Calculated properties

a parallel bilayer of MoSi2N4 in AbBcBbA BcCaCcB stacking (at +4% biaxial strain, sites lettered from the bottom, anions in capitals) was studied in HSE06 on r2SCAN+rVV10 geometries (remark: not checked against measurements), where its mean electrostatic potential at the upper layer's atoms minus the lower's equals 190.6 mV.